## Mg4CdZnS6 (P2/m)
r2SCAN+rVV10 results
theoretical largest Eg near the Fermi energy: 1.980 eV
theoretical electronic gap between occupied and empty levels: 1.980 eV

## Sn2Si4C3Ge3 (Pm), V_Ge⁰ (site 2 of 3), 24-atom cell
HSE06 results
density of states within about 0.4 eV of the Fermi energy: 0.147 states/eV per atom

## InRhF6 (C2/m)
r2SCAN+D3(BJ) results
unit-cell parameter a: 5.148 Å
b-axis lattice constant: 8.193 Å
c lattice constant: 5.115 Å

## ordered CdSe0.25Te0.5S0.25 (Pm)
PBEsol results
transverse wave speed cT in a polycrystalline solid: 1.577 km/s
elastic Debye temperature θD: 169.9 K

## RaPtBiO6 (P312), neutral O interstitial, 27-atom cell
r2SCAN results
density of states within about 0.4 eV of the Fermi energy: 0.680 states/eV per atom

## Sr3RuO6 (R-3), V_Sr⁰, 40-atom cell
r2SCAN results
density of states within about 0.4 eV of the Fermi energy: 0.331 states/eV per atom
spin polarisation in the vicinity of the Fermi level: 94.35 %
net spin magnetisation per cell: 6 μB
largest local magnetic moment (spin contribution): 1.000 μB

## Ag4B4TeSSe6 (P1)
r2SCAN results
volume: 19.2 Å^3/atom

## Y2GeCl2, freestanding sheet
HSE06 results
conduction band minimum below the vacuum level: 3.84 eV

## Cs2ZnS2 (Ibam), He_i⁰, 30-atom cell
HISS results
theoretical largest Eg near the Fermi energy: 4.147 eV
theoretical electronic gap between occupied and empty levels: 4.147 eV

## alpha-MoB2 (P6/mmm), Pd_Mo, 12.5% Pd
HSE06 results
density of states within about 0.4 eV of the Fermi energy: 0.328 states/eV per atom

## RuCo4Al5 (P4/mmm)
PET-OMat-S (machine-learned potential) results
shear modulus (VRH average): 105.0 GPa
Hill-averaged Young's modulus: 263.2 GPa
c11: 269.5 GPa
c12: 130.2 GPa
c13: 126.7 GPa
c33: 296.5 GPa

## BaRh4Sn6 (I-42m), (001) slab, 9.6 Å film
r2SCAN results
density of states within about 0.2 eV of the Fermi energy: 0.540 states/eV per atom